Relaxed structures from a DFT study of interstitial Al at the C core of the basal 90° Shockley partial in SiC (P63mc)

They can include metastable forms and reference structures, such as a clean host or a free molecule. Learned potentials proposed many of the starting structures, and made any amorphous part.

The defect in the dipole's cell (AlC448Si448, charge +1), relaxed in r2SCAN:
897
Lattice="19.5527 -20.1928 -1.5565 17.7566 20.1928 1.5522 0 0 12.3107" pbc="T T T"
C 8.879 -5.481 -0.053
Si 8.867 -2.356 -0.109
C 17.571 -17.964 -0.01
Si 19.361 -17.342 -0.004
C 19.45 -15.449 -0.007
Si 15.935 -14.791 -0.009
Si 21.237 -14.826 -0.007
C 15.967 -12.9 -0.01
C 21.281 -12.924 -0.01
Si 14.203 -12.268 -0.011
Si 19.509 -12.288 -0.01
Si 24.849 -12.314 -0.017
C 14.202 -10.393 -0.013
C 19.52 -10.396 -0.011
C 24.864 -10.404 -0.013
Si 12.426 -9.779 -0.013
Si 17.741 -9.765 -0.011
Si 23.082 -9.759 -0.012
Si 28.43 -9.763 -0.015
C 12.408 -7.901 -0.018
C 17.722 -7.872 -0.012
C 23.076 -7.849 -0.011
C 28.439 -7.836 -0.009
Si 8.879 -7.338 -0.03
Si 14.171 -7.275 -0.014
Si 19.492 -7.243 -0.012
Si 24.857 -7.201 -0.009
Si 30.23 -7.207 -0.017
C 14.132 -5.397 -0.013
C 19.441 -5.353 -0.012
C 24.83 -5.29 -0.005
C 30.255 -5.291 -0.021
Si 5.387 -4.826 -0.005
Si 10.625 -4.829 -0.03
Si 15.884 -4.754 -0.012
Si 21.207 -4.709 -0.012
Si 32.073 -4.69 -0.01
Si 26.618 -4.62 0.03
C 10.604 -2.96 -0.039
C 5.455 -2.941 0.01
C 15.797 -2.863 -0.009
C 21.097 -2.813 -0.016
C 32.154 -2.785 -0.014
Si 14.019 -2.278 -0.01
Si 3.754 -2.248 0.029
Si 19.283 -2.201 -0.012
Si 24.648 -2.117 0.009
Si 30.368 -2.107 -0.028
C 13.911 -0.383 0.032
C 19.081 -0.314 -0.01
C 35.992 -0.305 -0.001
C 26.565 -2.686 0.09
C 3.999 -0.354 0.095
Si 12.169 0.154 0.072
Si 5.872 0.213 0.159
Si 27.173 0.54 0.368
C 8.033 -3.055 1.419
Si 9.263 0.198 1.359
Si 25.086 0.536 1.399
C 20.221 -17.981 1.539
Si 22.028 -17.364 1.545
C 22.115 -15.468 1.535
C 16.802 -15.43 1.529
Si 23.913 -14.855 1.529
Si 18.579 -14.806 1.53
C 13.324 -12.876 1.529
C 18.62 -12.911 1.529
C 23.952 -12.944 1.524
Si 16.853 -12.278 1.528
Si 22.175 -12.297 1.528
C 11.547 -10.401 1.526
C 16.858 -10.395 1.526
C 22.19 -10.398 1.527
C 27.538 -10.414 1.523
Si 9.771 -9.798 1.525
Si 15.082 -9.771 1.526
Si 20.407 -9.763 1.528
Si 25.757 -9.758 1.526
C 9.76 -7.931 1.515
C 15.062 -7.887 1.524
C 20.392 -7.864 1.528
C 25.76 -7.837 1.529
Si 11.521 -7.304 1.52
Si 16.825 -7.257 1.527
Si 22.168 -7.228 1.528
Si 27.546 -7.19 1.534
C 6.239 -5.467 1.53
C 11.494 -5.432 1.517
C 16.777 -5.371 1.528
C 22.122 -5.334 1.528
C 27.554 -5.272 1.546
Si 8.009 -4.89 1.482
Si 13.236 -4.778 1.522
Si 18.533 -4.729 1.527
Si 23.895 -4.678 1.531
Si 29.38 -4.657 1.532
C 13.156 -2.884 1.524
C 18.426 -2.835 1.528
C 23.782 -2.784 1.533
C 29.45 -2.76 1.533
Si 11.373 -2.3 1.516
Si 16.63 -2.221 1.535
Si 21.95 -2.177 1.528
Si 33.104 -2.173 1.529
C 11.134 -0.405 1.547
C 21.708 -0.294 1.525
C 33.347 -0.28 1.503
Si 19.915 0.327 1.533
Si 35.145 0.337 1.528
Si 29.921 0.397 1.525
C 8.951 2.101 1.469
C 14.387 2.171 1.532
C 19.736 2.22 1.533
C 24.915 2.388 1.548
Si 10.734 2.757 1.527
Si 16.17 2.822 1.532
Si 21.48 2.866 1.534
Si 31.854 2.898 1.545
C 5.246 4.686 1.541
C 10.688 4.654 1.522
C 16.073 4.71 1.534
C 21.402 4.75 1.541
C 31.918 4.784 1.544
Si 7.049 5.303 1.518
Si 12.473 5.314 1.533
Si 17.847 5.355 1.537
Si 23.153 5.406 1.549
Si 28.427 5.464 1.548
C 7.076 7.222 1.528
C 12.444 7.222 1.533
C 17.799 7.249 1.54
C 23.12 7.284 1.547
C 28.426 7.329 1.543
Si 10.655 7.856 1.537
Si 16.016 7.868 1.54
Si 21.344 7.887 1.543
Si 26.651 7.922 1.549
C 10.656 9.769 1.54
C 16.004 9.761 1.542
C 21.326 9.764 1.543
C 26.643 9.784 1.54
Si 14.228 10.403 1.543
Si 19.555 10.393 1.543
Si 24.866 10.388 1.542
C 14.245 12.307 1.547
C 19.563 12.283 1.547
C 24.863 12.258 1.54
Si 16.033 12.928 1.548
Si 21.337 12.893 1.547
C 2.862 -2.879 1.557
Si 6.339 -2.379 1.562
Si 27.66 -2.093 1.606
C 1.315 -0.321 1.563
C 16.438 -0.332 1.556
Si 3.115 0.296 1.588
Si 14.636 0.279 1.592
C 3.342 2.188 1.561
C 30.08 2.291 1.559
Si 5.169 2.785 1.56
Si 26.665 2.995 1.6
C 26.667 4.851 1.572
C 16.084 14.821 1.552
C 21.371 14.773 1.551
Si 17.877 15.446 1.555
C 17.986 17.342 1.563
Si 16.239 17.993 1.557
C 28.152 -0.239 1.737
C 6.692 -0.546 1.817
C 8.218 -0.558 2.611
C 8.87 -5.482 3.037
Si 8.778 -2.38 2.95
Si 24.69 -2.121 3.041
C 24.423 -0.238 2.996
C 30.811 -0.249 3.015
Si 22.571 0.36 3.042
Si 7.918 2.725 3.014
C 7.948 4.641 3.039
C 17.565 -17.963 3.069
Si 19.355 -17.339 3.073
C 19.447 -15.447 3.07
Si 15.946 -14.778 3.069
Si 21.234 -14.822 3.071
C 15.974 -12.893 3.068
C 21.279 -12.921 3.067
Si 14.206 -12.271 3.069
Si 19.507 -12.287 3.068
Si 24.851 -12.314 3.061
C 14.203 -10.396 3.066
C 19.518 -10.396 3.067
C 24.865 -10.404 3.065
Si 12.428 -9.784 3.063
Si 17.74 -9.766 3.066
Si 23.082 -9.759 3.066
Si 28.43 -9.763 3.065
C 12.412 -7.911 3.055
C 17.72 -7.873 3.066
C 23.076 -7.849 3.066
C 28.438 -7.835 3.074
Si 8.878 -7.341 3.054
Si 14.17 -7.277 3.06
Si 19.49 -7.244 3.066
Si 24.858 -7.203 3.067
Si 30.229 -7.207 3.075
C 14.129 -5.397 3.058
C 19.439 -5.354 3.066
C 24.833 -5.293 3.067
C 30.256 -5.292 3.084
Si 5.39 -4.83 3.08
Si 10.607 -4.825 3.051
Si 15.875 -4.746 3.063
Si 21.204 -4.711 3.066
Si 32.079 -4.698 3.075
Si 26.621 -4.623 3.074
C 5.465 -2.953 3.102
C 10.558 -2.927 3.055
C 15.772 -2.851 3.066
C 21.09 -2.818 3.065
C 32.172 -2.804 3.08
C 26.574 -2.691 3.077
Si 3.757 -2.256 3.098
Si 13.979 -2.249 3.072
Si 19.278 -2.201 3.067
Si 30.405 -2.111 3.07
C 3.94 -0.355 3.128
C 13.709 -0.364 3.118
C 19.072 -0.316 3.066
C 35.98 -0.303 3.08
Si 0.478 0.32 3.101
Si 17.282 0.311 3.079
Si 32.552 0.363 3.053
C 6.055 2.123 3.088
C 11.666 2.12 3.071
C 17.082 2.204 3.067
C 22.364 2.247 3.074
C 32.704 2.257 3.078
C 27.527 2.38 3.147
Si 13.462 2.783 3.076
Si 18.839 2.845 3.068
Si 24.078 2.932 3.097
Si 34.478 2.873 3.079
Si 29.276 3.003 3.093
C 13.38 4.679 3.07
C 18.748 4.73 3.074
C 24.035 4.803 3.098
C 29.3 4.856 3.083
Si 9.755 5.279 3.065
Si 15.164 5.336 3.075
Si 20.508 5.374 3.078
Si 25.786 5.449 3.106
Si 31.069 5.442 3.083
C 9.757 7.204 3.071
C 15.123 7.236 3.077
C 20.465 7.262 3.081
C 25.771 7.316 3.091
Si 7.975 7.86 3.071
Si 13.335 7.86 3.077
Si 18.686 7.877 3.079
Si 23.996 7.906 3.085
Si 29.309 7.926 3.083
C 13.329 9.764 3.08
C 18.669 9.763 3.081
C 23.982 9.773 3.081
Si 11.551 10.419 3.08
Si 16.896 10.397 3.081
Si 22.208 10.388 3.082
C 11.563 12.34 3.084
C 16.911 12.294 3.085
C 22.208 12.266 3.084
Si 18.691 12.914 3.087
Si 23.981 12.861 3.081
Si 13.36 12.95 3.084
C 13.402 14.849 3.086
C 18.738 14.803 3.092
Si 20.521 15.42 3.094
Si 15.21 15.465 3.09
C 15.314 17.364 3.093
Si 18.887 17.975 3.105
Si 5.729 0.23 3.188
Si 11.821 0.219 3.161
Si 27.875 0.567 3.441
Si 8.295 0.203 4.375
C 8.037 -3.016 4.534
Si 29.965 0.544 4.473
C 8.786 2.073 4.529
C 20.217 -17.979 4.611
Si 22.022 -17.358 4.617
C 22.113 -15.465 4.609
C 16.8 -15.432 4.608
Si 23.911 -14.85 4.604
Si 18.578 -14.808 4.61
C 13.322 -12.884 4.607
C 18.62 -12.912 4.608
C 23.951 -12.942 4.601
Si 16.853 -12.278 4.608
Si 22.174 -12.297 4.605
C 11.549 -10.402 4.603
C 16.857 -10.394 4.606
C 22.189 -10.397 4.605
C 27.536 -10.415 4.601
Si 9.772 -9.805 4.602
Si 15.082 -9.769 4.604
Si 20.407 -9.762 4.605
Si 25.757 -9.757 4.604
C 9.763 -7.941 4.591
C 15.059 -7.884 4.601
C 20.394 -7.862 4.604
C 25.759 -7.835 4.607
Si 11.524 -7.316 4.591
Si 16.824 -7.255 4.603
Si 22.171 -7.226 4.605
Si 27.541 -7.181 4.612
C 6.245 -5.469 4.609
C 11.501 -5.449 4.583
C 16.773 -5.369 4.602
C 22.129 -5.329 4.604
C 27.532 -5.248 4.625
Si 8.008 -4.876 4.575
Si 13.244 -4.793 4.599
Si 18.53 -4.728 4.604
Si 23.907 -4.671 4.604
Si 29.334 -4.606 4.609
C 2.865 -2.872 4.633
C 13.176 -2.909 4.603
C 18.419 -2.834 4.603
C 23.817 -2.769 4.595
C 29.333 -2.632 4.605
Si 11.404 -2.362 4.624
Si 6.35 -2.31 4.635
Si 16.621 -2.218 4.604
Si 21.963 -2.175 4.596
Si 33.114 -2.174 4.611
C 1.332 -0.32 4.648
C 16.425 -0.329 4.606
C 21.715 -0.294 4.571
C 33.345 -0.282 4.608
Si 14.614 0.287 4.617
Si 19.922 0.328 4.589
Si 35.139 0.338 4.619
Si 25.127 0.387 4.597
C 3.354 2.185 4.645
C 14.411 2.181 4.601
C 19.734 2.22 4.604
C 24.963 2.286 4.629
C 30.139 2.394 4.622
Si 10.682 2.682 4.592
Si 5.186 2.78 4.644
Si 16.178 2.826 4.606
Si 21.475 2.867 4.609
Si 31.888 2.94 4.619
C 10.655 4.616 4.603
C 5.25 4.684 4.625
C 16.08 4.714 4.61
C 21.4 4.752 4.616
C 26.665 4.838 4.648
C 31.938 4.813 4.62
Si 7.055 5.295 4.599
Si 12.456 5.297 4.607
Si 17.85 5.358 4.613
Si 23.147 5.419 4.624
Si 28.427 5.453 4.631
C 7.078 7.218 4.609
C 12.436 7.214 4.612
C 17.802 7.251 4.617
C 23.117 7.292 4.623
C 28.426 7.322 4.624
Si 10.653 7.855 4.611
Si 16.018 7.871 4.615
Si 21.342 7.89 4.62
Si 26.652 7.919 4.627
C 10.655 9.77 4.617
C 16.005 9.764 4.619
C 21.325 9.765 4.621
C 26.643 9.78 4.618
Si 14.228 10.404 4.618
Si 19.554 10.394 4.621
Si 24.866 10.384 4.62
C 14.244 12.309 4.622
C 19.562 12.283 4.625
C 24.862 12.254 4.618
Si 16.033 12.929 4.624
Si 21.337 12.892 4.625
C 16.083 14.822 4.628
C 21.372 14.771 4.631
Si 17.876 15.447 4.631
C 17.983 17.345 4.64
Si 16.234 17.993 4.634
Si 27.381 -2.065 4.672
C 6.548 -0.41 4.737
Si 3.147 0.294 4.678
Si 26.672 2.976 4.674
C 11.011 -0.53 4.826
C 26.899 -0.233 4.798
C 9.466 -0.555 5.566
Si 8.962 -2.391 5.997
C 17.57 -17.965 6.145
C 19.45 -15.449 6.149
Si 15.935 -14.792 6.147
Si 21.236 -14.825 6.15
C 15.968 -12.901 6.145
C 21.281 -12.923 6.146
Si 14.204 -12.269 6.144
Si 19.508 -12.288 6.146
Si 24.849 -12.315 6.14
C 14.202 -10.395 6.143
C 19.519 -10.396 6.144
C 24.864 -10.404 6.143
Si 12.427 -9.783 6.143
Si 17.741 -9.764 6.143
Si 23.082 -9.759 6.144
Si 28.43 -9.762 6.139
C 12.408 -7.906 6.138
C 17.721 -7.872 6.141
C 23.076 -7.849 6.144
C 28.438 -7.835 6.146
Si 8.879 -7.352 6.128
Si 14.17 -7.277 6.141
Si 19.491 -7.243 6.142
Si 24.857 -7.201 6.146
Si 30.23 -7.206 6.138
C 8.884 -5.502 6.106
C 14.129 -5.399 6.141
C 19.441 -5.353 6.141
C 24.83 -5.29 6.15
C 30.254 -5.291 6.135
Si 10.639 -4.883 6.141
Si 5.39 -4.823 6.144
Si 15.877 -4.748 6.142
Si 21.207 -4.709 6.141
Si 32.073 -4.69 6.145
C 15.781 -2.855 6.144
C 21.098 -2.813 6.136
C 32.153 -2.785 6.141
Si 13.997 -2.252 6.145
Si 19.284 -2.2 6.137
Si 30.367 -2.107 6.127
C 19.09 -0.313 6.133
C 24.244 -0.263 6.1
C 30.633 -0.215 6.08
Si 17.289 0.312 6.135
Si 22.504 0.35 6.123
Si 32.485 0.373 6.126
C 11.704 2.125 6.12
C 17.09 2.205 6.141
C 22.353 2.246 6.145
Si 7.946 2.718 6.11
Si 13.485 2.8 6.13
Si 18.845 2.844 6.145
C 7.957 4.639 6.136
C 13.391 4.691 6.144
Si 9.758 5.286 6.136
Si 15.172 5.343 6.147
C 9.758 7.209 6.148
Si 7.975 7.861 6.149
Si 13.338 7.863 6.149
Si 19.359 -17.342 6.151
Si 26.618 -4.62 6.185
C 10.648 -3.049 6.151
C 5.461 -2.937 6.153
C 26.565 -2.686 6.245
Si 3.76 -2.247 6.176
Si 24.649 -2.117 6.164
C 4.014 -0.351 6.239
C 13.806 -0.36 6.156
C 35.985 -0.305 6.15
Si 12.004 0.231 6.199
Si 0.465 0.322 6.167
C 6.088 2.135 6.201
C 32.692 2.259 6.157
C 27.516 2.357 6.225
Si 24.072 2.936 6.151
Si 34.473 2.87 6.161
Si 29.268 2.951 6.176
C 18.751 4.731 6.151
C 24.032 4.805 6.157
C 29.293 4.825 6.169
Si 20.511 5.374 6.156
Si 25.786 5.447 6.18
Si 31.062 5.43 6.161
C 15.127 7.241 6.153
C 20.466 7.262 6.159
C 25.771 7.314 6.168
Si 18.688 7.879 6.156
Si 23.995 7.904 6.163
Si 29.31 7.927 6.16
C 13.332 9.764 6.155
C 18.67 9.764 6.159
C 23.982 9.77 6.16
Si 11.553 10.415 6.156
Si 16.897 10.399 6.158
Si 22.208 10.387 6.16
C 11.569 12.33 6.162
C 16.91 12.296 6.162
C 22.21 12.266 6.162
Si 13.363 12.948 6.163
Si 18.691 12.915 6.164
Si 23.984 12.859 6.159
C 13.408 14.846 6.168
C 18.738 14.804 6.169
Si 20.521 15.423 6.171
Si 15.212 15.464 6.168
C 15.318 17.362 6.172
Si 18.888 17.976 6.182
Si 5.885 0.238 6.304
Si 27.173 0.54 6.524
Si 9.418 0.201 7.415
C 8.052 -3.026 7.54
Si 8.017 -4.879 7.625
Si 25.086 0.536 7.556
C 8.985 2.089 7.591
Si 10.774 2.77 7.64
C 20.22 -17.983 7.694
Si 22.026 -17.366 7.699
C 22.114 -15.47 7.691
C 16.802 -15.43 7.685
Si 23.912 -14.856 7.685
Si 18.579 -14.807 7.686
C 13.325 -12.876 7.684
C 18.62 -12.912 7.684
C 23.951 -12.945 7.681
Si 16.854 -12.279 7.683
Si 22.174 -12.298 7.684
C 11.548 -10.401 7.684
C 16.858 -10.395 7.682
C 22.19 -10.398 7.683
C 27.537 -10.412 7.679
Si 9.771 -9.801 7.683
Si 15.083 -9.772 7.682
Si 20.407 -9.764 7.683
Si 25.757 -9.757 7.681
C 9.761 -7.934 7.675
C 15.062 -7.888 7.679
C 20.392 -7.864 7.682
C 25.76 -7.836 7.684
Si 11.526 -7.316 7.685
Si 16.826 -7.256 7.68
Si 22.168 -7.229 7.683
Si 27.546 -7.19 7.689
C 6.245 -5.461 7.679
C 11.505 -5.451 7.689
C 16.778 -5.371 7.679
C 22.122 -5.334 7.682
C 27.554 -5.271 7.701
Si 13.243 -4.782 7.681
Si 18.535 -4.729 7.679
Si 23.895 -4.678 7.686
Si 29.38 -4.657 7.688
C 2.854 -2.882 7.699
C 13.175 -2.889 7.688
C 18.431 -2.836 7.677
C 23.783 -2.784 7.687
C 29.45 -2.76 7.689
Si 6.341 -2.375 7.692
Si 11.404 -2.302 7.679
Si 16.638 -2.219 7.677
Si 21.95 -2.177 7.681
Si 33.104 -2.173 7.685
C 11.2 -0.403 7.742
C 1.297 -0.321 7.703
C 16.463 -0.33 7.671
C 21.709 -0.294 7.678
C 33.346 -0.281 7.658
Si 3.087 0.3 7.714
Si 14.673 0.291 7.671
Si 19.917 0.327 7.682
Si 35.144 0.336 7.682
Si 29.921 0.396 7.681
C 3.337 2.191 7.713
C 14.422 2.186 7.669
C 19.736 2.22 7.686
C 30.08 2.291 7.714
C 24.914 2.388 7.703
Si 5.167 2.796 7.708
Si 16.187 2.831 7.678
Si 21.48 2.866 7.689
Si 31.854 2.897 7.701
C 5.244 4.693 7.7
C 10.696 4.667 7.675
C 16.084 4.719 7.686
C 21.403 4.75 7.696
C 31.919 4.784 7.7
C 26.667 4.851 7.728
Si 7.051 5.298 7.673
Si 12.482 5.327 7.68
Si 17.853 5.36 7.689
Si 23.153 5.405 7.704
Si 28.427 5.463 7.704
C 7.077 7.219 7.688
C 12.446 7.231 7.691
C 17.803 7.253 7.694
C 23.121 7.284 7.703
C 28.427 7.329 7.699
Si 10.656 7.86 7.685
Si 16.02 7.874 7.691
Si 21.344 7.887 7.699
Si 26.652 7.92 7.705
C 10.656 9.772 7.695
C 16.005 9.765 7.696
C 21.326 9.764 7.699
C 26.643 9.781 7.697
Si 14.228 10.405 7.695
Si 19.555 10.394 7.699
Si 24.866 10.383 7.698
C 14.245 12.308 7.701
C 19.563 12.283 7.702
C 24.862 12.25 7.696
Si 16.032 12.928 7.702
Si 21.338 12.893 7.701
C 16.082 14.821 7.707
C 21.373 14.773 7.705
Si 17.875 15.445 7.708
C 17.98 17.341 7.714
Si 16.235 17.993 7.71
Si 27.66 -2.093 7.762
Si 26.665 2.995 7.755
C 6.693 -0.539 7.923
C 28.153 -0.239 7.893
C 8.216 -0.529 8.662
Si 8.783 -2.364 9.086
Si 7.948 2.686 9.125
C 17.566 -17.964 9.225
Si 19.356 -17.342 9.23
C 19.447 -15.449 9.227
Si 15.946 -14.778 9.224
Si 21.235 -14.825 9.227
C 15.974 -12.893 9.224
C 21.279 -12.923 9.223
Si 14.206 -12.271 9.224
Si 19.507 -12.288 9.223
Si 24.851 -12.317 9.217
C 14.204 -10.396 9.222
C 19.519 -10.397 9.222
C 24.866 -10.406 9.22
Si 12.43 -9.784 9.222
Si 17.74 -9.766 9.221
Si 23.082 -9.76 9.222
Si 28.429 -9.761 9.22
C 12.415 -7.912 9.219
C 17.721 -7.874 9.22
C 23.076 -7.85 9.222
C 28.438 -7.835 9.229
Si 8.878 -7.33 9.209
Si 14.174 -7.278 9.217
Si 19.491 -7.244 9.221
Si 24.857 -7.202 9.223
Si 30.23 -7.207 9.231
C 8.87 -5.464 9.19
C 14.138 -5.401 9.214
C 19.44 -5.355 9.22
C 24.832 -5.293 9.222
C 30.257 -5.292 9.24
Si 5.384 -4.835 9.223
Si 10.612 -4.813 9.208
Si 15.885 -4.749 9.218
Si 21.205 -4.711 9.221
Si 32.08 -4.698 9.231
Si 26.621 -4.623 9.23
C 5.448 -2.963 9.225
C 10.561 -2.909 9.208
C 15.8 -2.856 9.217
C 21.092 -2.819 9.219
C 32.173 -2.803 9.236
C 26.573 -2.691 9.233
Si 3.738 -2.262 9.235
Si 14.022 -2.248 9.216
Si 19.281 -2.203 9.219
Si 24.688 -2.121 9.196
Si 30.405 -2.111 9.226
C 3.876 -0.361 9.245
C 13.873 -0.354 9.2
C 19.074 -0.317 9.215
C 35.979 -0.304 9.235
C 24.42 -0.238 9.152
C 30.812 -0.249 9.171
Si 12.08 0.24 9.227
Si 17.287 0.309 9.218
Si 22.567 0.359 9.198
Si 32.553 0.362 9.21
C 6.059 2.112 9.231
C 11.733 2.155 9.191
C 17.086 2.204 9.222
C 22.362 2.246 9.231
C 32.705 2.257 9.234
Si 13.521 2.81 9.207
Si 18.842 2.844 9.224
Si 34.478 2.873 9.235
Si 29.276 3.003 9.248
C 7.962 4.615 9.195
C 13.403 4.699 9.221
C 18.75 4.731 9.229
C 29.3 4.856 9.239
Si 9.752 5.302 9.192
Si 15.182 5.349 9.225
Si 20.509 5.375 9.234
Si 31.069 5.441 9.238
C 9.756 7.214 9.223
C 15.13 7.245 9.231
C 20.466 7.262 9.237
C 25.771 7.315 9.247
Si 7.972 7.865 9.226
Si 13.342 7.871 9.227
Si 18.687 7.879 9.234
Si 23.995 7.906 9.242
Si 29.31 7.926 9.239
C 13.332 9.77 9.235
C 18.669 9.763 9.237
C 23.982 9.772 9.238
Si 11.551 10.421 9.234
Si 16.896 10.398 9.237
Si 22.208 10.389 9.238
C 11.563 12.341 9.24
C 16.91 12.294 9.241
C 22.21 12.268 9.24
Si 18.69 12.913 9.242
Si 23.984 12.864 9.234
Si 13.36 12.951 9.239
C 13.402 14.849 9.242
C 18.736 14.802 9.246
Si 20.517 15.418 9.244
Si 15.21 15.465 9.245
C 15.313 17.364 9.247
Si 5.635 0.227 9.257
Si 0.476 0.318 9.254
C 27.527 2.38 9.302
Si 24.077 2.931 9.253
C 24.035 4.803 9.254
Si 25.786 5.449 9.262
Si 18.88 17.974 9.252
Si 27.875 0.567 9.597
Si 7.996 0.087 10.495
Si 29.965 0.544 10.628
C 9.763 -7.931 10.745
Si 11.524 -7.302 10.749
C 11.503 -5.428 10.741
Si 8.002 -4.853 10.725
C 8.012 -2.979 10.678
C 13.198 -2.91 10.75
Si 11.435 -2.308 10.745
C 21.709 -0.295 10.728
Si 19.913 0.326 10.748
C 8.812 2.04 10.683
Si 10.835 2.866 10.664
C 10.675 4.692 10.748
Si 7.058 5.284 10.749
C 20.221 -17.981 10.768
Si 22.026 -17.364 10.774
C 22.115 -15.469 10.764
C 16.8 -15.432 10.764
Si 23.913 -14.856 10.758
Si 18.578 -14.809 10.766
C 13.321 -12.883 10.763
C 18.62 -12.912 10.763
C 23.951 -12.946 10.756
Si 16.854 -12.278 10.763
Si 22.174 -12.298 10.76
C 11.548 -10.4 10.76
C 16.858 -10.394 10.762
C 22.19 -10.398 10.76
C 27.537 -10.415 10.755
Si 9.772 -9.798 10.757
Si 15.083 -9.769 10.76
Si 20.408 -9.763 10.761
Si 25.757 -9.757 10.759
C 15.062 -7.885 10.758
C 20.394 -7.862 10.76
C 25.759 -7.835 10.762
Si 16.826 -7.257 10.759
Si 22.17 -7.226 10.761
Si 27.541 -7.181 10.768
C 6.241 -5.458 10.761
C 16.778 -5.372 10.758
C 22.129 -5.328 10.76
C 27.532 -5.248 10.78
Si 13.254 -4.787 10.75
Si 18.535 -4.73 10.759
Si 23.906 -4.671 10.76
Si 29.334 -4.606 10.765
C 2.865 -2.873 10.787
C 18.43 -2.837 10.76
C 23.816 -2.768 10.751
C 29.332 -2.632 10.761
Si 6.29 -2.343 10.767
Si 16.638 -2.223 10.76
Si 21.961 -2.175 10.753
Si 33.115 -2.174 10.767
Si 27.381 -2.065 10.828
C 6.321 -0.452 10.807
C 11.493 -0.471 10.775
C 1.327 -0.322 10.804
C 16.458 -0.334 10.764
C 33.348 -0.282 10.765
Si 3.139 0.287 10.832
Si 14.671 0.279 10.757
Si 35.143 0.337 10.777
Si 25.125 0.387 10.752
C 3.357 2.178 10.797
C 14.417 2.174 10.757
C 19.731 2.219 10.763
C 24.962 2.286 10.785
C 30.139 2.394 10.777
Si 5.19 2.768 10.794
Si 16.188 2.826 10.763
Si 21.473 2.865 10.767
Si 31.888 2.94 10.775
Si 26.671 2.976 10.829
C 5.254 4.674 10.778
C 16.082 4.713 10.766
C 21.399 4.751 10.773
C 26.664 4.838 10.804
C 31.938 4.813 10.776
Si 12.494 5.334 10.756
Si 17.853 5.358 10.77
Si 23.146 5.418 10.781
Si 28.427 5.453 10.787
C 7.08 7.211 10.761
C 12.445 7.23 10.767
C 17.802 7.251 10.773
C 23.116 7.292 10.78
C 28.426 7.322 10.78
Si 10.653 7.859 10.766
Si 16.019 7.872 10.772
Si 21.342 7.89 10.776
Si 26.652 7.92 10.783
C 10.656 9.771 10.772
C 16.005 9.764 10.776
C 21.325 9.767 10.777
C 26.642 9.782 10.775
Si 14.229 10.406 10.775
Si 19.553 10.394 10.777
Si 24.867 10.388 10.776
C 14.245 12.31 10.778
C 19.561 12.282 10.78
C 24.863 12.26 10.773
Si 16.033 12.929 10.78
Si 21.335 12.891 10.779
C 16.083 14.822 10.783
C 21.367 14.769 10.782
Si 17.876 15.447 10.786
C 17.983 17.345 10.793
Si 16.234 17.993 10.789
C 26.898 -0.233 10.953
Al 10.114 0.649 11.297
C 8.812 -0.509 12.036
C 30.634 -0.215 12.235
C 24.242 -0.263 12.255
Si 0.475 0.32 12.331
Si 17.278 0.308 12.312
Si 22.502 0.35 12.279
Si 32.486 0.373 12.282
C 11.637 2.085 12.253
C 17.082 2.202 12.307
C 22.353 2.245 12.301
C 32.693 2.259 12.312
Si 7.935 2.712 12.294
Si 13.493 2.78 12.283
Si 18.841 2.841 12.306
Si 24.072 2.936 12.306
Si 34.474 2.87 12.317
Si 29.268 2.952 12.331
C 7.962 4.63 12.286
C 13.379 4.672 12.298
C 18.748 4.728 12.309
C 24.032 4.805 12.312
C 29.293 4.825 12.324
Si 9.755 5.296 12.308
Si 15.172 5.334 12.305
Si 20.509 5.373 12.312
Si 25.786 5.447 12.336
Si 31.062 5.431 12.316
C 9.758 7.21 12.305
C 15.123 7.234 12.308
C 20.465 7.261 12.315
C 25.77 7.315 12.323
Si 7.973 7.862 12.303
Si 13.34 7.867 12.311
Si 18.686 7.877 12.313
Si 23.995 7.906 12.319
Si 29.309 7.928 12.316
C 13.333 9.766 12.312
C 18.669 9.762 12.315
C 23.982 9.774 12.315
Si 11.553 10.415 12.313
Si 16.896 10.398 12.315
Si 22.209 10.389 12.316
C 11.569 12.329 12.318
C 16.91 12.295 12.318
C 22.21 12.269 12.317
Si 13.363 12.948 12.32
Si 18.69 12.915 12.319
Si 23.984 12.867 12.314
C 13.408 14.846 12.324
C 18.738 14.804 12.324
Si 20.521 15.422 12.326
Si 15.213 15.464 12.324
C 15.32 17.362 12.329
Si 18.887 17.975 12.338
C 6.094 2.115 12.35
C 27.516 2.357 12.38
